First-principles data

Fe₄Pd₅ (I4/mmm, No. 139) was studied in r²SCAN, where its max. atomic moment equals 3.29 μ_B, its net magnetization equals 1.34 T, its modulus of the electron spin polarization P(EF) equals 72 % and its energy of the lowest non-ferromagnetic order relative to the ferromagnetic state equals 32 meV per magnetic atom.

Within r²SCAN, GdMgIn (P-62m, No. 189) (remark: the magnetic order is undecided) is found to have a max. atomic moment of 7.23 μ_B, a net magnetization of 0.00 T, a modulus of the electron spin polarization P(EF) of 0.00 % and an energy of the lowest non-ferromagnetic order relative to the ferromagnetic state of -31 meV per magnetic atom.

SrZn (Cmcm, No. 63) was studied in r²SCAN (remark: the magnetic order is undecided), where its max. atomic moment equals 0.03 μ_B, its net magnetization equals 0.03 T and its modulus of the electron spin polarization P(EF) equals 3 %.

ZrCo₄Al (F-43m, No. 216) was studied in r²SCAN, where its max. atomic moment equals 1.59 μ_B, its net magnetization equals 0.80 T, its modulus of the electron spin polarization P(EF) equals 51 % and its energy of the lowest non-ferromagnetic order relative to the ferromagnetic state equals 43 meV per magnetic atom.